DFT results

crystal & space group & system & theory & result \\
\hline
CuCrAsI & R3m & +3% (0001) biaxial strain, out-of-plane dimension fixed & PBE & density of states N(E) averaged over approximately EF ± 0.2 eV 0.297 states/eV per atom; mean magnitude of the group velocity on the Fermi surface 2.326 10⁵ m/s; degree of spin polarisation around EF 99.59 %; largest on-site spin moment 3.222 Bohr magnetons; E_strain 11.60 meV per atom; ⟨σ∥⟩ (tension positive) 2.572 GPa \\
Si₅C₃ & Pm & under uniaxial strain of -1% in the [100] direction & r²SCAN & density of states N(E) averaged over approximately EF ± 0.2 eV 0.120 states/eV per atom; E_strain 1.257 meV per atom; stress along the uniaxial loading direction (positive for tension) -3.183 GPa \\